Computed values

Crystal & Space group & System & Theory & Remark & Result \\
\hline
wurtzite InN & P63mc & interstitial O & DD-RSH-CAM & a charge may not be stable; a lower state may be missing; a further charge may be stable; this method missed its lab check & highest stable charge q 2 e \\
wurtzite GaN & P63mc & interstitial Cl & r2SCAN with HSE06 band edges & a lower state may be missing; a further charge may be stable & highest stable charge q 1 e; lower limit of the stable charge states -1 e \\
bixbyite In$_{2}$O$_{3}$ & - & $\mathrm{H_{i}}$ center & r2SCAN with HSE06 band edges & a lower state may be missing & highest stable charge q 1 e; lower limit of the stable charge states 0.00 e \\
Dy2O3 & Ia-3 & interstitial Cl & HSE & a lower state may be missing; this method missed its lab check & highest stable charge q 1 e \\
substitutional Sc on the Mo site in freestanding 2H-MoTe$_{2}$ monolayer & - & - & HSE & - & highest accessible stable charge state q 0.00 e; lower limit of the stable charge-state range -2 e \\
wurtzite ZnO & No. 186 & $\mathrm{C_{Zn}}$ center & r2SCAN with HSE06 band edges & a further charge may be stable & highest stable charge q 2 e; lower limit of the stable charge states 0.00 e \\
α-Ga$_{2}$O$_{3}$ & No. 167 & $\mathrm{Na_{i}}$ center & HSE & a lower state may be missing; this method missed its lab check & highest stable charge q 1 e; lower limit of the stable charge states 0.00 e \\
ZrO$_{2}$ & No. 29 & $\mathrm{B_{i}}$ center & DD-RSH-CAM & a lower state may be missing; this method missed its lab check & highest stable charge q 3 e; lower limit of the stable charge states -1 e \\